Li2NiMn3O8 [R-3m] | PBE+U | formation energy per atom: -1.95 eV per atom
VNbCSi [R3m], -1.5% biaxial strain in the (0001) plane | GGA-PBE | V/N: 12.8 Å³ per atom